Simulation summary

Task: estimate the HSE06 hybrid DFT result for C on B's site next to interstitial H in BN (space group F-43m) (charge -1, spin 1/2, about Cs symmetry, nucleus: B with 4 N at 1.49 to 1.59 Å, 2.38 Å from the atom with the most spin) (remark: this charge is never the stable one; in a test radical the isotropic part was over 25% off the all-electron value).
Answer: ¹¹B isotropic HFCC 5.39 MHz and axial part b of the boron-11 hyperfine tensor (where A∥ = a + 2b) 1.90 MHz